{"formula": "MgS", "sg": "F-43m", "case": "gap: own, wavelength: 633, height: 127", "xc": "MPB, on r²SCAN+rVV10", "minimum pitch between two waveguides at 633 nm [nm]": 1067}
{"formula": "gamma-Fe2SiO4", "sg": "Fd-3m", "xc": "r²SCAN+U", "frequency of the lowest-lying optical mode [cm^-1]": 144}